First-principles data

bilayer of a-Al2O3 on top of a-SiO2, Al atom (bonded to 1 H at 1.66 Å and 5 O at 1.84 to 2.23 Å; bonded to the added H; 2.0 Å into the amorphous Al2O3 from the interface) at interstitial H (charge -1; 1.5 Å into the amorphous Al2O3 from the interface) in a stack / HSE06 (remark: one small model of the interface) / intrinsic-atomic-orbital (IAO) charge of Al (ground state) 1.19 e
isolated neutral In–Sn atom pair, lowest state identified, spin-unrestricted SCF / scalar-relativistic r²SCAN / expectation value of S² (0.35 Å apart) 3.76 / expectation value of S² (0.4 Å apart) 3.76 / expectation value of S² (0.45 Å apart) 3.76 / expectation value of S² (0.5 Å apart) 1.75 / expectation value of S² (0.6 Å apart) 0.75 / expectation value of S² (0.7 Å apart) 0.76
the gas-phase dissociative ionization e⁻ + ZrH2F2 → ZrHF2 + H⁺ + 2 e⁻ / B2GP-PLYP-D3(BJ)//ωB97X-D3(BJ) (remark: not checked against measurements) / thermochemical threshold energy at 0 K 16.63 eV
Ca3Zr2O7 (Ruddlesden-Popper), (001) film at 0% biaxial strain, space group Cmc21, the ideal Ruddlesden-Popper cell's axes a ≤ b / r²SCAN+rVV10 (remark: not checked against measurements) / mean polar displacement of Zr along a 0.040 Å / mean polar displacement of Zr along b 0.040 Å / mean polar displacement of Zr along c 0.000 Å / ionic polarization from formal charges 13.9 μC/cm²
a-Si3N4 with 4.3 NH2/nm² and 4.3 NH/nm², reaction Mo(CO)6 → MoC6O6(NH2)* (in which the surface's Si-N bond parts, with what it took from the surface in brackets) at a full inhibitor layer of trichloro(propyl)silane (bound by Si(nPr)Cl3 + H* → SiC3H7Cl2* + HCl; 2.6 per nm²), less one molecule per cell,, 1.16 nm² supercell / r²SCAN+rVV10 (remark: not checked against measurements; its edge-sharing tetrahedra may be unusually reactive; one patch of a glass that a learned potential made; the slab has a lower form) / reaction energy (from the separated reactants to the adsorbed products) 0.29 eV
unmodified ruthenium (0001), ordered monolayer of the alkyne C14H26 (R-C≡CH → RCC* + ½ H2, R = dodecyl), Γ = 3.97 molecules nm⁻², 1/cell / optB88-vdW on rev-vdW-DF2 geometries (remark: not checked against measurements; noisy by about 0.05 eV) / work function of the uncoated surface 5.32 eV
a-HfSiO4, reaction Hf-O + H2O → Hf-OH + H-O of one molecule with one Hf-O bond, one 2.01 Å bond chosen for a low-energy saddle point, first coordination shell 6 O around the attacked Hf and 1 Si + 1 Hf around the leaving O, whose bond angle is 103° / r²SCAN+rVV10 (remark: barely checked against measurements; a learned potential made the glass; other bonds change too; probably about 0.2 eV too low, to judge by coupled cluster on molecules; the search is unsure in glasses with a metal; next to no barrier is left with zero-point energy; the attacked bond doesn't fully break) / activation barrier (from the molecule's lowest state beside the bond) 0.05 eV
gaseous GeMeEt, name: ethyl(methyl)germanium / ωB97M-V without VV10//ωB97X-D3(BJ) / dipole moment 0.79 D
non-crystalline TiO2 with 4.1 OH nm⁻², on which O-H* + MoO2Cl2 → O-MoO2Cl* + HCl has taken place, reaction MoO2Cl* + H2 → MoHOCl(OH)*, cell footprint 1.46 nm², gas pressure set to 10 Pa / transition-state theory on ωB97M-V//r²SCAN+rVV10 (remark: not checked against measurements; one patch of a glass that a learned potential made; the precursor's own reaction is doubtful; with estimated vibrations) / log10 of the rate constant of the reaction from the adsorbed state in s⁻¹ (250 °C) -7.4
low-density a-InGaZnO4 (ρ = 5.53 g/cm³), H on metal at an O vacancy holding two H (charge 0) / LAK on r²SCAN geometries (remark: such values missed their lab check, which had only other elements; a learned potential made the glass; some sites aren't minima in HSE06; some sites include a lasting rearrangement of the glass) / size of the quadrupole coupling C_Q of ²H (mean over 16 sites) 0.070 MHz / size of the quadrupole coupling C_Q of ²H (lowest of 16 sites) 0.041 MHz / size of the quadrupole coupling C_Q of ²H (highest of 16 sites) 0.087 MHz / scatter (1σ) of the size of the quadrupole coupling C_Q of ²H (over 16 sites) 0.012 MHz / size of the quadrupole coupling C_Q of ²H (mean over the 3 sites where it's bonded to 1 Ga and 1 Zn) 0.082 MHz / size of the quadrupole coupling C_Q of ²H (mean over the 3 sites where it's bonded to 1 In) 0.069 MHz
diamond cubic Si (Fd-3m, cubic), Nb(i), overall spin moment 2 μB when the defect charge is +1, 1 μB when it is 0 / HSE06 + one-dimensional multiphonon theory (remark: the carrier changes its orbital on the way; from an extrapolated curve; other routes probably dominate; such values missed their lab check badly, and real capture can be far faster) / direct multiphonon capture cross-section at 450 K (hole capture at charge 0) 4.2e-22 cm² / direct multiphonon capture coefficient at 300 K (hole capture at charge 0) 3e-16 cm³/s / activation energy of the capture cross-section near 300 K (hole capture at charge 0) 0.19 eV
free-standing graphene sheet with one Br atom on it and a V6 pore (one missing hexagon) whose 6 edge atoms are replaced by N / r²SCAN+rVV10 (remark: r2SCAN+rVV10 missed the one such barrier measured; may not be converged; the atom probably desorbs more easily than it passes) / barrier to pass through the sheet from where it lands 0.71 eV
gaseous Mo(OtBu)6 / PBE0-D3(BJ) / Mo-O distance (centre to ligand) 1.890 Å / intrinsic atomic orbital charge on the central Mo 1.90 e / Bader charge on the central Mo 2.99 e
an isolated pair of neutral Na and Sc atoms, lowest electronic state found / scalar-relativistic r²SCAN / energy of the next electron configuration found above the lowest (0.9 Å apart) 0.71 eV / energy of the next electron configuration found above the lowest (1 Å apart) 0.73 eV / energy of the next electron configuration found above the lowest (1.1 Å apart) 0.58 eV / energy of the next electron configuration found above the lowest (1.2 Å apart) 0.21 eV / energy of the next electron configuration found above the lowest (1.3 Å apart) 0.01 eV / energy of the next electron configuration found above the lowest (1.4 Å apart) 0.09 eV
isolated neutral Cr–Ta atom pair, lowest-energy state found, zero impact parameter, as a function of c.m. collision energy / scalar-relativistic PBE0 (remark: not checked against measurements; lacks spin-orbit coupling, which matters here) / distance of closest approach (at 1 eV) 1.675 Å / distance of closest approach (at 3 eV) 1.580 Å / distance of closest approach (at 10 eV) 1.418 Å / distance of closest approach (at 30 eV) 1.247 Å / distance of closest approach (at 100 eV) 1.033 Å
cubic ZnS (F-43m, cubic), (111) intrinsic stacking fault / HSE06 on r²SCAN geometries (remark: the same calculation in r2SCAN missed its lab check) / fault energy 5.6 mJ/m²